DFT results

According to DFT-r2SCAN, La3Ni2S6 [I4/mmm] (+2.4% biaxial strain in the (001) plane, other dimensions held) has a calculated band-gap energy of 0.00 eV.
At the GFN1-xTB (tight binding) level, orthorhombic Ti3HfC4 [Cmmm] shows a bulk modulus B0 of 233 GPa.
At the HSE06+D3(BJ) level, C4H4N8 [P21/c] shows a calculated minimum direct band gap of 3.392 eV.
According to MACE-MPA-0 (machine-learned potential), orthorhombic Ba4Zr4O11 [Amm2] (remark: doubtful) has a heat of formation of -3.22 eV per atom.